Computed values

Q: What does harmonic transition-state theory on RPBE//rev-vdW-DF2 give for the reaction CH3NCH* + O* → CH3NC* + OH* on Mo(321)?
A: The 200 °C forward rate constant per site at unit coverages, log10(k/s⁻¹) is -0.5, the 300 °C forward rate constant per site at unit coverages, log10(k/s⁻¹) is 1.9, the 400 °C forward rate constant per site at unit coverages, log10(k/s⁻¹) is 3.5 and the base-10 logarithm of the per-site reverse rate constant in s⁻¹ at 300 °C and unit coverages is 3.2.

Q: What does LAK on r²SCAN geometries give for an O atom (bonded to 3 In and 1 Zn; 2.63 Å from the defect) at an O vacancy holding one H (charge +1; as H on metal; the missing O was bonded to 4 In; nearest metals In at 2.1 Å, In at 2.2 Å, In at 2.2 Å, In at 2.4 Å and Zn at 3.5 Å) in amorphous In-Zn oxide (In:Zn = 1:1) (remark: such values missed their lab check; a learned potential made the glass; the sign means little, as η is near 1)?
A: The C_Q (e²qQ/h) of ¹⁷O is 2.49 MHz.

Q: What does HSE06 on r²SCAN geometries give for a Zn atom (bonded to 4 O; 3.52 Å from the defect) at interstitial H (charge +1; as a hydroxyl; nearest metals Zn at 2.5 Å, Zn at 2.7 Å, In at 2.7 Å, Zn at 2.7 Å and Ga at 2.8 Å) in amorphous In-Ga-Zn-O (In:Ga:Zn = 1:3:6) (remark: such values missed their lab check; a learned potential made the glass; includes a lasting rearrangement of the glass)?
A: The zinc-67 quadrupolar coupling C_Q is -31.1 MHz.

Q: What does DFT-r2SCAN give for an O atom (neighbours Ga at 1.92 Å (which has 4 O), Ga at 1.94 Å (4 O), Zn at 1.99 Å (5 O), In at 2.28 Å (6 O); 2.47 Å from the defect) at an O vacancy (charge +2; the missing O was bonded to 2 In and 1 Ga; nearest metals Ga at 2.4 Å, In at 2.5 Å, In at 2.5 Å, Ga at 3.0 Å and Zn at 3.1 Å) in amorphous InGaZnO$_{4}$ (remark: such values missed their lab check; a learned potential made the glass)?
A: The C_Q (e²qQ/h) of ¹⁷O is -2.74 MHz and the asymmetry parameter of the nuclear quadrupole interaction is 0.84.

Task: estimate the RPBE result for a perfect crystal of fcc Cu (smallest cell, too small to slip, elongated along the normal to (111) at 0 K without lateral cell relaxation or shear, tensile stress counted positive).
Answer: axial stress at an applied strain of 18% 18.4 GPa, axial stress at an applied strain of 21% 18.8 GPa, axial stress at an applied strain of 21.75% 18.8 GPa, axial stress at an applied strain of 22.5% 18.8 GPa, axial stress at an applied strain of 24% 18.7 GPa and axial stress at an applied strain of 27% 18.0 GPa

Task: estimate the DFT-r2SCAN result for an O atom (neighbours Ga at 1.88 Å (which has 3 O), Ga at 1.97 Å (5 O), Ga at 2.03 Å (4 O); 2.02 Å from the defect) at an O vacancy holding one H (charge 0; as H on metal; the missing O was bonded to 3 Ga; nearest metals Ga at 1.8 Å, Ga at 1.8 Å, Ga at 1.9 Å, Ga at 3.1 Å and Ga at 3.7 Å) in amorphous Ga$_{2}$O$_{3}$ (remark: a learned potential made the glass; this form is never the stable one in HSE06).
Answer: s contribution to the local spin moment in the PAW sphere 0.005 electrons and p contribution to the atom's net spin in its projector augmented-wave (PAW) sphere 0.041 electrons

Q: What does optB86b-vdW give for an antiparallel bilayer of WS2 sliding from AbA BaB to AbA CbC stacking (stacking sequence read from the bottom up, capital letters denote anions) (remark: not checked against measurements)?
A: The cell parameter a (kept at the isolated-layer value) is 3.168 angstrom.

Task: estimate the transition-state theory on r²SCAN-D4//PBE0-D3(BJ) result for the gas-phase reaction Cr(Me-amd)3 + H2O → Cr(OH)(Me-amd)2 + HMe-amd (Me-amd: N,N'-dimethylacetamidinato) (remark: not checked against measurements; the saddle lies below the separated products; a lower saddle may have been missed; the barrier from the reactants' complex may be much higher).
Answer: log10 of the pseudo-first-order rate constant in s⁻¹ at 100 Pa of co-reactant and 200 °C -1.6, log10 of the pseudo-first-order rate constant in s⁻¹ at 100 Pa of co-reactant and 300 °C -1.1 and log10 of the pseudo-first-order rate constant in s⁻¹ at 100 Pa of co-reactant and 400 °C -0.7

Task: estimate the transition-state theory on ωB97M-V//r²SCAN+rVV10 result for tricarbonyl(trimethylenemethane)ruthenium adsorbed on a full inhibitor layer of benzenethiol (bound by PhSH + NH2* → C6H5S* + NH3; 3.4 per nm²), less one molecule per cell, on amorphous Si3N4 with 4.3 NH2 and 4.3 NH per nm² (1.16 nm² cell) (remark: not checked against measurements; one patch of a glass that a learned potential made; the slab has a lower form; with estimated vibrations).
Answer: log10 of the rate coefficient for molecular desorption in s⁻¹ at 150 °C 11.6 and log10 of the rate coefficient for molecular desorption in s⁻¹ at 250 °C 12.8

Task: estimate the rev-vdW-DF2 result for EtSH adsorbed on Ir(111), with a quarter layer of O in fcc hollows (2×2) (molecular adsorption, coverage 0.98 nm⁻²) (remark: not checked against measurements).
Answer: adsorption energy, defined as E(adsorbate/surface) − E(surface) − E(free adsorbate) -1.65 eV

Q: What does PBE0-D3(BJ)//ωB97X-D3(BJ) give for the gas-phase dissociation SiMe(OMe)3 → SiMe(OMe)2 + OCH3 (remark: not checked against measurements)?
A: The bond strength (BDE, 0 K) is 4.93 eV.

Q: What does harmonic transition-state theory on r²SCAN+rVV10//rev-vdW-DF2 give for AlH(CH$_{3}$)F(ads) → AlHF(ads) + CH$_{3}$(ads) on mixed-terminated (Al/Rh) RhAl(110) (remark: the same calculation in rev-vdW-DF2 missed its lab check on barriers; a bond is so stretched that an adsorbate may be little more than its pieces)?
A: The base-10 logarithm of the per-site reverse rate constant in s⁻¹ at 300 °C and unit coverages is 8.4.

Q: What does ωB97X-D3(BJ) give for gaseous GaMe2⁺ (singlet, cation of: dimethylgallium)?
A: The charge on the Ga atom from Hirshfeld population analysis (HPA) is 0.87 e and the q$_{Hirshfeld}$ per Me ligand is 0.06 e.

Q: What does RPBE//rev-vdW-DF2 give for CH3C(C)C(CH3)O adsorbed on Ru(0001) (remark: the same calculation in rev-vdW-DF2 missed its lab check)?
A: The formation energy referenced to gas-phase CH$_{4}$, H$_{2}$O and H$_{2}$ is 5.39 eV.

Q: What does ωB97X-D3(BJ) give for the transition state of the gas-phase reaction Hf(CH3)2Cp2 + Si(OH)(NH2)3 → Hf(OSi(NH2)3)(CH3)Cp2 + CH4 (singlet path; second reactant: a molecular model of a silanol on nitride; surface modeled: silicon nitride)?
A: The r(Hf–C) for the bond being broken is 2.55 angstrom, the Mayer bond order of the scissile hafnium–carbon bond is 0.68, the r(H–O) for the bond being broken is 1.10 angstrom, the Mayer bond order of the scissile hydrogen–oxygen bond is 0.52, the r_Hf–O (forming bond) is 2.25 angstrom and the Mayer bond order of the incipient Hf···O bond is 0.43.

Task: estimate the DFT-HSE06 result for near-interfacial C-site Si in the SiO$_{2}$/4H-SiC(11$\bar{2}$0) system (0.3 Å into the 4H-SiC from interface 2, at a site bonded to 1 O + 3 Si) (remark: one site in one model; includes a wider rearrangement of the stack; its depth differs with its charge; this method missed its lab check).
Answer: (+2/+1) charge transition level above the VBM of 4H-SiC 1.16 eV, +2/+1 charge-transition level with respect to the 4H-SiC CBM, positive below it 1.97 eV, E$_{t}$ − E$_{v}$ (+2/+1), a-SiO$_{2}$ 3.27 eV and E$_{C}$ − E$_{t}$ (+2/+1, a-SiO$_{2}$) 4.20 eV

Q: What does r²SCAN+rVV10 give for the reaction O-H* + Hf(MeCp)2Me(OMe) → O-Hf(MeCp)2Me* + MeOH (Hf(MeCp)2Me(OMe) = methoxo(methyl)bis(methylcyclopentadienyl)hafnium) at a full inhibitor layer of bis(dimethylamino)dimethylsilane (bound by SiMe2(NMe2)2 + H* → SiC4H12N* + C2H7N; 2.1 per nm²) on OH-terminated amorphous SiO$_{2}$ (4.1 OH nm⁻²) (in-plane cell area 1.45 nm²) (remark: one patch of a glass that a learned potential made; the slab has a lower form)?
A: The reacting H-O distance at the transition state (shorter of two) is 1.06 angstrom, the longer reacting H-O distance at the transition state is 1.38 angstrom, the reacting Hf-O distance at the transition state (shorter of two) is 2.18 angstrom and the longer reacting Hf-O distance at the transition state is 2.62 angstrom.

Task: estimate the LC-ωPBE-D3(BJ)/SMD//B3LYP-D4 result for Si–Sn bond cleavage in SiH$_{3}$-SnH$_{3}$ (a cluster model of SiGeSn) by OH⁻ in aqueous solution (associative pathway, 3 additional explicit waters, etchant concentration 1 mol/L) (remark: this method missed its lab check).
Answer: free energy of the pre-reaction complex with respect to the isolated reactants at 25 °C 33.3 kJ mol⁻¹, Gibbs energy of activation Δ‡G for TS1 measured from the isolated reactants (formation of the Si-O bond, 25 °C) 58.7 kJ mol⁻¹, ΔG of the first intermediate (adduct) vs. separated reactants at 25 °C 48.2 kJ mol⁻¹, Gibbs energy at 25 °C of the second transition state, where the silicon–tin bond breaks, referenced to infinitely separated reactants 56.6 kJ mol⁻¹, relative Gibbs energy ΔG of INT2 (bond cleaved, incoming group bound to the central atom, 25 °C, separated reactants as zero) 3.9 kJ mol⁻¹ and G(TS3, H transfer) − G(isolated reactants) at 25 °C 23.2 kJ mol⁻¹

Task: estimate the HSE06 on r²SCAN+rVV10 geometries result for vacancy-compensated Si-doped AlN in the layered hexagonal phase, kept flat, with 6.25% Si and 2.08% vacancies per cation site (no applied stress, one SQS realization with cell contents Al$_{44}$Si$_{3}$N$_{48}$) (remark: this method missed its lab check).
Answer: calculated energy gap (counting any defect levels) 4.54 eV

Q: What does RPBE//PBE0-D3(BJ) give for the gas-phase reaction CH3C(CH3)NH → CH3CNH + CH3?
A: The enthalpy of reaction at 298 K is 325.3 kJ mol⁻¹.

Task: estimate the binary-encounter-Bethe (BEB) theory on Hartree-Fock orbitals with an ωB97M-V threshold result for gaseous C6H5Cl (name: chlorobenzene) (remark: not checked against measurements).
Answer: k$_{iz}$ (Maxwellian, T$_{e}$ = 2 eV) 4.5e-16 m³/s, k$_{iz}$ (Maxwellian, T$_{e}$ = 3 eV) 3.3e-15 m³/s, k$_{iz}$ (Maxwellian, T$_{e}$ = 5 eV) 2e-14 m³/s and k$_{iz}$ (Maxwellian, T$_{e}$ = 10 eV) 1e-13 m³/s

Q: What does ωB97M-V/SMD//B3LYP-D4 give for the first intermediate in the aqueous cleavage of the Si-Si bond of Si(SiH3)(CH3)(OH)-SiH3 (a cluster model of silicon with carbon) by F⁻ (3 further explicit waters, etchant at 1 mol/L, associative path; at this point: adduct)?
A: The Wiberg bond index of the Si–Si bond to the leaving group is 0.93, the net atomic charge of the silicon centre from intrinsic atomic orbitals is 0.97 e, the IAO partial charge of the leaving silicon atom is 0.32 e and the Wiberg bond index (WBI) for the new Si-F bond is 0.37.

Q: What does r²SCAN + harmonic transition-state theory give for near-interfacial V_O in an amorphous SiO$_{2}$/InGaZnO$_{4}$ bilayer, both layers amorphous (2.2 Å into the amorphous InGaZnO4 from interface 2, total charge +1, reaction: H in the O vacancy → the vacancy + H on a nearby anion) (remark: one path at one site in one model; the products have a lower arrangement; only H's modes are counted; no tunnelling; not checked against measurements)?
A: The hydrogen/deuterium rate ratio of the back reaction at 125 °C is 5.1 and the hydrogen/deuterium rate ratio of the back reaction at 400 °C is 2.7.

Task: estimate the PBEsol ΔSCF on r²SCAN+rVV10 geometries result for an O atom (bonded to 2 Si of the surface) of reacted RuO4 (split into O2Ru (on Si) and 2 × O (on Si)) on Si(100)-2×1 surface saturated with H–Si–Si–OH dimers, all oriented the same way within a row (adsorption density 0.85 nm⁻²) (remark: not checked against measurements; other products may be lower).
Answer: O 1s binding energy shift relative to O bonded to Ru in gas-phase RuO$_{4}$ -3.78 eV

Q: What does r²SCAN+rVV10 give for the reaction C3H9Si* + H2 → C3H10Si + H* at a full inhibitor layer of (dimethylamino)trimethylsilane (bound by SiMe3(NMe2) + H* → SiC3H9* + C2H7N; 3.4 per nm²) on OH-terminated amorphous TiO$_{2}$ (4.1 OH nm⁻²) (in-plane cell area 1.46 nm²) (remark: one patch of a glass that a learned potential made)?
A: The d$_{TS}$(Si–H) of the bond formed in the reaction is 1.83 angstrom, the d$_{TS}$(H–O) of the bond formed in the reaction is 1.71 angstrom, the interatomic H–H distance at the TS for a bond that breaks is 0.79 angstrom, the d$_{TS}$(Si–O) of the bond cleaved in the reaction is 2.46 angstrom and the lower limit of the transition-state imaginary frequency is 271 cm⁻¹.

Task: estimate the transition-state theory on r²SCAN+rVV10 result for one Ne atom in a-HfSiO$_{4}$ (at one supercell's bottleneck, ringed by 2 Hf, 3 Si and 5 O atoms and centred 2.26 Å from the nearest atom of the empty host, with a closest Ne–O contact of 2.47 Å) (remark: not checked against measurements; a learned potential made the glass; the top is approximate, as no saddle converged; uncertain by an order of magnitude or more; a real film may be far more permeable).
Answer: common logarithm of that cell's permeation coefficient in mol/(m s Pa) for a dilute gas at 25 °C -20.6, common logarithm of that cell's permeation coefficient in mol/(m s Pa) for a dilute gas at 200 °C -18.1, common logarithm of that cell's permeation coefficient in mol/(m s Pa) for a dilute gas at 400 °C -16.8 and common logarithm of that cell's permeation coefficient in mol/(m s Pa) for a dilute gas at 900 °C -15.5

Q: What does r²SCAN+rVV10 give for monoclinic (P21/c) HfO2 with Al on 6.25% of the cation sites, compensating vacancies on 1.56% of the O sites and uncompensated vacancies on 3.12% of the O sites (stress-free, one quasi-random Hf30Al2O61 cell)?
A: The mean q$_{B}$(Al) is 2.58 e, the mean q$_{B}$(Hf) is 2.64 e and the mean q$_{B}$(O) is -1.38 e.

Task: estimate the harmonic transition-state theory on rev-vdW-DF2 result for the reaction Rh(acac)3* → Rh(CH3C(O)CHC(CH2)O)(acac)2* + H* on Rh(111) precovered with 7.6 H per nm² (1.57 nm² cell, acac: acetylacetonate) (remark: this method missed its lab check on clean surfaces' barriers; any barrier to entering the layer is left out; may be too fast, as any rise to the separated fragments isn't counted).
Answer: log10(s$_{r}$) at 300 °C, with s$_{r}$ the reactive sticking coefficient without blocking by the layer 0.0

Task: estimate the RPBE//rev-vdW-DF2 result for the reaction Mo(N(CH3)2)3* → Mo(N(CH3)2)2* + N(CH3)2* on Mo/N-terminated β-Mo2N(001) (remark: the program warned about an electronic state).
Answer: activation barrier relative to the adsorbed reactant 0.87 eV

Q: What does DFT-r2SCAN give for an O atom (bonded to 3 In; to 3 In and 1 Zn without the defect; 1.52 Å from the defect) at an O vacancy holding two H (charge +2; as one H on metal and a hydroxyl; the missing O was bonded to 1 In and 2 Zn; nearest metals Zn at 1.9 Å, In at 2.2 Å, Zn at 2.4 Å, In at 3.1 Å and Zn at 3.6 Å) in amorphous In-Ga-Zn-O (In:Ga:Zn = 2:1:3) (remark: such values missed their lab check; a learned potential made the glass)?
A: The C_Q (e²qQ/h) of ¹⁷O is 3.70 MHz and the asymmetry parameter of the nuclear quadrupole interaction is 0.63.

Task: estimate the PW6B95-D3(BJ)//ωB97X-D3(BJ) result for the reactant complex of the gas-phase ligand exchange Al(CH3)2Cl + AlCl3 → Al(CH3)Cl2 + Al(CH3)Cl2 (multiplicity: singlet) (remark: not checked against measurements).
Answer: ΔH_298 with respect to the isolated reactants -139.1 kJ mol⁻¹

Q: What does r²SCAN+rVV10 give for near-interface regular Al–O bond, a-Al$_{2}$O$_{3}$ on a-InGa$_{3}$Zn$_{2}$O$_{8}$ (0.8 Å into the amorphous Al2O3 from interface 2, total charge 0, reaction: Al-O + H2 → Al-H + H-O) (remark: one path at one site in one model; not checked against measurements)?
A: The forward barrier height is 0.28 eV, the reverse activation energy is 0.14 eV and the energy of reaction (final minus initial state) is 0.13 eV.